First-principles data

Within PET-OMat-S+D3(BJ) (machine-learned potential), 1T-hafnium disulfide (+1.5% biaxial strain in the (0001) plane) is found to have a mean atomic volume of 22.0 Å3/atom.

rhombohedral KHI2 (R-3m) was studied in DFT (PBEsol) (remark: doubtful: two programs disagree under PBEsol; without LO-TO splitting), where its ω_max(Γ) equals 869 cm⁻¹.

Within r2SCAN meta-GGA, hexagonal SrZnSi (P63/mmc) is found to have a mean atomic volume of 23.8 Å3/atom.

orthorhombic Cu2CdGeS2Se2 (Fmm2) (-3.6% biaxial strain in the (001) plane) was studied in PET-OMAD-S (machine-learned potential), where its lowest Γ-point phonon frequency excluding acoustic modes (imaginary reported as negative) equals 41.28 cm⁻¹.

hexagonal RbZnSb (P63/mmc) was studied in HSE06 hybrid DFT, where its electron band mass equals 0.10 m0.

Within DFT (PBEsol), monoclinic RbSnS2F (P21/m) is found to have a computed direct gap E_g,dir of 1.869 eV.

Within PET-OMat-S (machine-learned potential), HfZrSi4C6 (Cm) is found to have a polycrystalline transverse sound velocity of 3.750 km s⁻¹ and an elastic-constant Debye temperature T_D of 542.5 K.

Ta2NbRu3Ni3Cu3 (P-1) was studied in DFT (PBEsol), where its polycrystalline longitudinal elastic wave velocity v_l equals 5.694 km s⁻¹, its polycrystalline transverse sound velocity equals 3.016 km s⁻¹ and its elastic-constant Debye temperature T_D equals 426.6 K.

Within DFT-LDA, Ag3In3Te5Se (Cm) is found to have a ΔE_f of -0.20 eV per atom.

Within DFT (PBEsol), Sn4STe3 (R-3m) (+1% uniaxial strain along [11-20]) is found to have a strain energy E_s of 0.488 meV per atom and a uniaxial stress (+ tensile, − compressive) of 0.540 GPa.

orthorhombic TaRuN2 (Pmma) was studied in DFT (PBEsol), where its lowest Γ-point phonon frequency excluding acoustic modes (imaginary reported as negative) equals 43.13 cm⁻¹.

monoclinic CrCuSe4 (P2/m) was studied in HSE06 hybrid DFT, where its magnetic moment per atom equals 0.00 Bohr magnetons per atom.

Y2PtAg (Fm-3m) was studied in DFT (PBEsol), where its mean atomic volume equals 21.6 Å3/atom.

LiCdAs (R-3m) was studied in r2SCAN+rVV10, where its ρ equals 5.026 g/cm3, its mean nearest-neighbour (NN) spacing equals 2.637 Å, its unit cell dimension a equals 4.368 Å, its unit cell dimension c equals 23.31 Å and its average nearest-neighbor distance at the 3-coordinate Cd site equals 2.635 Å.

Within DFT-LDA, monoclinic Rb2CaCd2O4 (C2/m) (remark: without LO-TO splitting) is found to have an ω_max(Γ) of 524 cm⁻¹.

Ag6SbAsO8 (P23) was studied in DFT (PBEsol) (remark: doubtful: the cell and its end members may not have kept one structure), where its formation energy referenced to the P-43n phases of Ag3AsO4 and Ag3SbO4 equals 4.905 meV per atom.

SrPbHf2O6 (Imm2) was studied in DD-r2SCANH, where its computed E_g equals 5.24 eV.

Within r2SCAN-L, monoclinic monocalcium aluminate (P21/m) (-1.2% uniaxial strain along [100]) is found to have a strain energy E_s of 2.111 meV per atom and a uniaxial stress (+ tensile, − compressive) of -4.936 GPa.

cubic AuGeSb (P213) was studied in r2SCAN meta-GGA, where its lowest Γ-point phonon frequency excluding acoustic modes (imaginary reported as negative) equals 60.32 cm⁻¹.

Ni6FeSb (Cmmm) was studied in PET-OMat-S (machine-learned potential), where its lowest Γ-point phonon frequency excluding acoustic modes (imaginary reported as negative) equals 102.7 cm⁻¹.

Within PBE0+SOC, tetragonal AgGa2AsTe2 (I-4m2) is found to have a computed direct gap E_g,dir of 1.085 eV.

Within PET-OMAD-S (machine-learned potential), hexagonal Ti6CuTe2 (P-62m) is found to have an incompressibility of 122 GPa.

YPtAl (P-62m) was studied in LDA (VWN) (remark: doubtful: the average over energy may be far from the value at the Fermi level itself, and can even change the other way), where its average DOS within approximately ±0.2 eV of the Fermi level equals 0.641 states/eV per atom.

Within DFT-LDA, HgSnCl6 (R-3) is found to have an elastic-constant Debye temperature T_D of 192.5 K.